First-principles data

PBEsol+D3(BJ) predicts that C (carbon) [R-3] (remark: doubtful: it includes the strain energy of another functional's geometry) has an energy relative to the diamond cubic phase of 814.0 meV atom⁻¹. WC predicts that BC8 tin (remark: doubtful: it includes the strain energy of another functional's geometry) has an energy relative to the diamond cubic phase of 56.84 meV atom⁻¹. rSCAN gives silicon-III (remark: doubtful: it includes the strain energy of another functional's geometry) an energy relative to the diamond cubic phase of 186.2 meV atom⁻¹. LAK predicts that Ge (germanium) [Cmcm] (remark: doubtful: it includes the strain energy of another functional's geometry) has an energy relative to the diamond cubic phase of 116.2 meV atom⁻¹.